DFT results

crystal; symmetry; theory; calculated band gap E_g [eV]
Sn3ZrSe2S6; C2/m; PBE+D3(BJ); 0.34